{"compound": "Zr2Ti2Ag", "space_group": "Cmme, No. 67", "system": "2 + 2 superlattice", "method": "MVS", "remark": "doubtful: the cells may differ in a second way, such as a distortion that only some of them made, so their differences needn't come from the stated change", "density of electronic states g(E) within roughly 0.4 eV on either side of the Fermi level [states/eV per atom]": 0.956}
{"compound": "Co4Ag2AlSn", "space_group": "P4/mmm, No. 123", "system": "1 + 1 superlattice", "method": "LDA", "density of electronic states g(E) within roughly 0.4 eV on either side of the Fermi level [states/eV per atom]": 1.011, "spin polarization P close to the Fermi level [%]": -35.72, "largest atomic spin magnetic moment [μB]": 0.651}
{"compound": "HfZrNi2Cu2Al2", "space_group": "P-3m1", "system": "2 + 2 superlattice", "method": "MGGAC", "density of electronic states g(E) within roughly 0.4 eV on either side of the Fermi level [states/eV per atom]": 0.461}
{"compound": "Co2PtPdCuSi", "space_group": "Pmm2, No. 25", "system": "1 + 1 superlattice", "method": "BEEF-vdW", "density of electronic states g(E) within roughly 0.4 eV on either side of the Fermi level [states/eV per atom]": 0.902, "spin polarization P close to the Fermi level [%]": -65.85, "largest atomic spin magnetic moment [μB]": 1.321}
{"compound": "AgCuCoSn", "space_group": "Pmmm, No. 47", "method": "vdW-DF-cx", "density of electronic states g(E) within roughly 0.4 eV on either side of the Fermi level [states/eV per atom]": 0.707}
{"compound": "BaSrZr2As4", "space_group": "P-6m2, No. 187", "system": "1 + 1 superlattice", "method": "r²SCAN", "density of electronic states g(E) within roughly 0.4 eV on either side of the Fermi level [states/eV per atom]": 0.169}
{"compound": "Ti2Ni3", "space_group": "I4/mmm, No. 139", "method": "PBEsol", "density of electronic states g(E) within roughly 0.4 eV on either side of the Fermi level [states/eV per atom]": 0.799}
{"compound": "PtAuAg2", "space_group": "R-3m", "system": "1 + 1 superlattice", "method": "vdW-DF-C09", "density of electronic states g(E) within roughly 0.4 eV on either side of the Fermi level [states/eV per atom]": 0.330}
{"compound": "Ti4Fe2IrRh", "space_group": "P4/nmm, No. 129", "system": "2 + 2 superlattice", "method": "r²SCAN", "density of electronic states g(E) within roughly 0.4 eV on either side of the Fermi level [states/eV per atom]": 0.576, "spin polarization P close to the Fermi level [%]": 37.52, "largest atomic spin magnetic moment [μB]": 1.755}
{"compound": "Ni3Cd", "space_group": "P6_3/mmc, No. 194", "method": "rev-vdW-DF2", "density of electronic states g(E) within roughly 0.4 eV on either side of the Fermi level [states/eV per atom]": 1.317, "spin polarization P close to the Fermi level [%]": -38.67, "largest atomic spin magnetic moment [μB]": 0.372}
{"compound": "Ag2In2SeSTe2", "space_group": "R3m, No. 160", "system": "2 + 2 superlattice", "method": "r²SCAN", "density of electronic states g(E) within roughly 0.4 eV on either side of the Fermi level [states/eV per atom]": 0.272}
{"compound": "CoIn2", "space_group": "I4/mcm, No. 140", "method": "r²SCAN", "remark": "doubtful", "density of electronic states g(E) within roughly 0.4 eV on either side of the Fermi level [states/eV per atom]": 0.642, "arithmetic mean of the Voigt and Reuss shear moduli [GPa]": 53.39, "modulus of elasticity (Hill average) [GPa]": 136.3, "elastic stiffness c11 [GPa]": 159.9, "elastic stiffness c12 [GPa]": 65.82, "elastic stiffness c13 [GPa]": 59.32}
{"compound": "Y2Pt2NiPdIn2", "space_group": "P3m1, No. 156", "system": "2 + 2 superlattice", "method": "r²SCAN", "density of electronic states g(E) within roughly 0.4 eV on either side of the Fermi level [states/eV per atom]": 0.547}
{"compound": "Sc2Ni8ZnAu", "space_group": "P-4m2, No. 115", "system": "1 + 1 superlattice", "method": "r²SCAN", "density of electronic states g(E) within roughly 0.4 eV on either side of the Fermi level [states/eV per atom]": 0.812}
{"compound": "lutetium monogermanide", "space_group": "Cmcm, No. 63", "method": "N12", "density of electronic states g(E) within roughly 0.4 eV on either side of the Fermi level [states/eV per atom]": 0.433}
{"compound": "copper", "space_group": "P6/mmm, No. 191", "method": "OFR2", "density of electronic states g(E) within roughly 0.4 eV on either side of the Fermi level [states/eV per atom]": 0.309}
{"compound": "BaSrAu2P2", "space_group": "I-4m2", "system": "1 + 1 superlattice", "method": "HSE12s", "density of electronic states g(E) within roughly 0.4 eV on either side of the Fermi level [states/eV per atom]": 0.154}
{"compound": "SnSb", "space_group": "Pmma", "system": "1 + 1 superlattice", "method": "HSE06", "density of electronic states g(E) within roughly 0.4 eV on either side of the Fermi level [states/eV per atom]": 0.396}
{"compound": "ordered NbSe0.5S0.5", "space_group": "Pmm2, No. 25", "system": "2 + 2 superlattice", "method": "r²SCAN", "density of electronic states g(E) within roughly 0.4 eV on either side of the Fermi level [states/eV per atom]": 0.629}
{"compound": "MoIr2Ga", "space_group": "P4/mmm, No. 123", "method": "MS-B86bl", "density of electronic states g(E) within roughly 0.4 eV on either side of the Fermi level [states/eV per atom]": 0.409}
{"compound": "CdHgSeS", "space_group": "R3m, No. 160", "system": "1 + 1 superlattice", "method": "r²SCAN", "density of electronic states g(E) within roughly 0.4 eV on either side of the Fermi level [states/eV per atom]": 0.362}
{"compound": "bcc elemental tantalum", "method": "PBEsol", "density of electronic states g(E) within roughly 0.4 eV on either side of the Fermi level [states/eV per atom]": 1.329}
{"compound": "Mn2Fe4SiGe", "space_group": "P4/mmm, No. 123", "system": "1 + 1 superlattice", "method": "WC", "density of electronic states g(E) within roughly 0.4 eV on either side of the Fermi level [states/eV per atom]": 0.865, "spin polarization P close to the Fermi level [%]": -21.50, "largest atomic spin magnetic moment [μB]": 2.278, "spin-orbit-induced magnetic anisotropy energy (positive for an easy axis) [meV/atom]": -0.072, "MAE per unit volume (positive for easy-axis anisotropy) [MJ/m³]": -1.018, "orbital magnetic moment μ_L of the most magnetic species [μB]": 0.027}
{"compound": "zinc-blende gallium bismide", "space_group": "F-43m, No. 216", "method": "LDA (VWN)", "density of electronic states g(E) within roughly 0.4 eV on either side of the Fermi level [states/eV per atom]": 0.141}